When the OsRu3(30-31) surface (No. 194) is calculated with r2SCAN meta-GGA, the electron work function is 4.94 eV.
When the V2SrO5(101) surface (No. 59) is calculated with r2SCAN meta-GGA, the IP is 3.94 eV.
As measured, SnCdP2 (I-42d) has a thermal conductivity of 14 W/(m K) (chalcopyrite, 300 K). When chalcopyrite SnCdP2 (temperature: 300, grain: 1) is calculated with Boltzmann equation in r2SCAN+rVV10, the direction-averaged lattice contribution to the thermal conductivity at 300 K from Boltzmann transport theory at the r2SCAN level is 16.84 W/m-K, the lowest principal lattice thermal conductivity at 300 K from the phonon Boltzmann equation with r2SCAN force constants is 16.77 W/m-K, the κ_ph anisotropy ratio (max/min, 300 K, r2SCAN-BTE) is 1.01, the average phonon linewidth-to-frequency ratio at 300 K from the Boltzmann transport equation with r2SCAN is 0.48 %, the ratio of coherence conductivity κ_c to total lattice thermal conductivity κ_L at 300 K (BTE with the r2SCAN functional) is 0.60 % and the orientationally averaged lattice thermal conductivity κ_lat for 1 nm grains at 300 K from the Boltzmann transport equation with r2SCAN is 0.418 W/m-K.
When L12 Co3Ti (No. 221) is calculated with r2SCAN meta-GGA, the B_0 is 201 GPa.
We ran DFT (r2SCAN) on hexagonal InFeO3 (No. 194) (start: r²SCAN) and found that its r2SCAN mean-field band gap underlying one-shot GW is 1.32 eV.
We ran r2SCAN meta-GGA on the RbCO2N3(110) surface (No. 6) and found that its E_surf is 0.10 J/m^2.
When Ba3Al2P4 (Pnma) is calculated with HSEsol (remark: without LO-TO splitting), the highest optical phonon frequency at Γ is 445 cm-1.
When SnTi2Hf (No. 63) is calculated with r2SCAN meta-GGA, the G is 69 GPa and the E is 172 GPa.
When Sr2YTaO6 (Fm-3m) is calculated with r2SCAN with the gap of HSE06, with independent particles, the maximum principal long-wavelength index of refraction is 1.95 and the Wemple–DiDomenico oscillator energy is 9.6 eV.
We ran r2SCAN+rVV10 on Sb4AsTe7 (No. 164) and found that its crystal density is 6.40 g/cm³, its energy above the convex hull of competing phases is 47 meV/atom, its E_coh per atom is 2.71 eV/atom and its total density of states (TDOS) at E_F is 0.41 per eV per atom.
When V2CuO6 (No. 2) is calculated with r2SCAN meta-GGA (remark: without LO-TO splitting), the highest optical phonon frequency at Γ is 959 cm-1.
We ran r2SCAN meta-GGA on ErPO4 (No. 141) (remark: 4f levels left out) and found that its calculated E_g is 6.94 eV.